Within PBE0-D3(BJ)//ωB97X-D3(BJ), the gas-phase abstraction Ti(CH3)2Cp2 + CH3 → Ti(CH2)(CH3)Cp2 + CH4 (remark: the same calculation in ωB97M-V missed its lab check on activation energies) is found to have an activation enthalpy at 298 K relative to the separated reactants on the doublet surface of 24.9 kJ/mol.